Simulation summary

With GGA-PBEsol, we obtain for Sr2BiTaO6 [C2/m] a hole mass (harmonic mean over directions) of 0.492 m_e, a shear modulus (Hill average) of 52.04 GPa, a Young's modulus (Hill average) of 138.4 GPa, a highest zone-centre vibration of the computed cell of 752.4 cm⁻¹, a Poisson's ratio (Hill average) of 0.330 and a longitudinal speed of sound in a polycrystal of 5.226 km/s. With HSE, we obtain for ordered Ta₀.₅Nb₂.₅N₅ [Cm] a hole mass (harmonic mean over directions) of 0.553 m_e, a highest zone-centre vibration of the computed cell of 871.1 cm⁻¹ and an energy of mixing from Ta3N5 and Nb3N5 in the Cmcm structure of 1.525 meV/atom. With GGA-PBEsol, we obtain for Be₂Si₂N₃Sb [C2] a hole mass (harmonic mean over directions) of 0.658 m_e, a shear modulus (Hill average) of 54.68 GPa, a Young's modulus (Hill average) of 136.8 GPa, a Poisson's ratio (Hill average) of 0.251 and a longitudinal speed of sound in a polycrystal of 6.743 km/s. Calculations on Rb₂NaInI₄ [P2/m] with GGA-PBEsol (remark: doubtful) yield a hole mass (harmonic mean over directions) of 0.996 m_e. Calculations on ordered InAs₀.₂Sb₀.₈ [Cm] with HSE (remark: doubtful: the gap is so narrow that the bands may be inverted) yield a hole mass (harmonic mean over directions) of 0.048 m_e. With DFT-LDA, we obtain for CaInCl₃ [Cmcm] a hole mass (harmonic mean over directions) of 1.442 m_e, a shear modulus (Hill average) of 11.73 GPa, a Young's modulus (Hill average) of 31.14 GPa, a Poisson's ratio (Hill average) of 0.327 and a longitudinal speed of sound in a polycrystal of 3.691 km/s. With r²SCAN, we obtain for BGe₂P [I4̄2d] a hole mass (harmonic mean over directions) of 0.212 m_e and a highest zone-centre vibration of the computed cell of 672.0 cm⁻¹. With N12, we obtain for MgGaAlSe₃Te [P1] (remark: doubtful) a hole mass (harmonic mean over directions) of 1.028 m_e.